formula; system; theory; remark; harmonic wavenumber [cm-1]
a-SiO2 (4.1 OH/nm²); band of the torsion of OH bonded to Si (one mode per cell) at the reacting site after the step O-H* + O-Hf(C5H5)(NMe2)2* → (O)2Hf(C5H5)(NMe2)* + HNMe2 (earlier: HfCp(NMe2)3 binds at O-H and loses NMe2 as HNMe2), lateral cell size 1.5 nm²; rev-vdW-DF2; "such values missed their lab check in r2SCAN+rVV10; one small patch, and a learned potential made the glass; the product may have lower forms"; 795
Si(001)-(2×1) slab with the remaining surface sites passivated by hydrogen; "band of the Si-B stretch of BH2 bonded to Ge and Si (mixed with the skeletal bend at Ge bonded to B and two Si; motion of the slab's own bonds; one mode per cell) at the reacting site after the step BH3(g) → BH2* + H* (at the two atoms of one dimer (bare Si and bare Ge)), lateral cell size 2.4 nm²"; GGA-PBEsol; the product may have lower forms; 492